DFT results

Crystal; Space group; System; Functional; Magnetization M [μB per atom]
NpSb; Fm-3m; (001) surface, 12.2 Å film; PBEsol+D3(BJ)-ATM; 1.99
Ni3Pd2; R-3m; (10-11) surface plane, 9.0 Å film; r²SCAN; 0.62
Li3CeSb2; P-3m1; (10-10) surface, 3.9 Å film; PBEsol+SOC; 0.16
AlCoTi; I4mm; (1 0 0) surface plane, 4.2 Å film; BEEF-vdW; 0.54